First-principles data

Crystal  Space group  Method  Total magnetic moment per atom [μB/atom]
pyrite-type CdS2  Pa-3  r2SCAN+rVV10  0.00
orthorhombic BaZn2Bi2  Pnma  DFT (r2SCAN)  0.00
hexagonal UPtAs  P63mc  DFT (r2SCAN)  0.99
tetragonal Cu2MnGa  P4/nmm  r2SCAN+rVV10  0.00